Simulation summary

AM05 gives a (1 0 0)-oriented surface of Rb2VCl3F (Immm) (slab thickness = 8.4 Å) (remark: not the ground state; doubtful: it includes the strain energy of another functional's geometry) a surface formation energy of 0.31 J/m2.